Calculated properties

Q: What does vdW-DF-C09 give for CoPt2NiSi4 (Pm) (+2% uniaxial strain along [001])?
A: The density of states within about 0.2 eV of the Fermi level is 0.260 states/eV per atom.

Q: What does r²SCAN give for LiV2Bi3O8 (Cm)?
A: The net moment is 0.29 μB per atom.